First-principles data

compound & space group & method & formation energy [eV per atom] \\
\hline
Mg₂NiSn₂ & C2/m, no. 12 & DFT-r2SCAN & -0.2 \\